| compound | symmetry | method | remark | energy of formation [eV per atom] |
|---|---|---|---|---|
| MnCoNiAl | F-43m | RPA@PBEsol | doubtful: it includes the strain energy of another functional's geometry | -0.38 |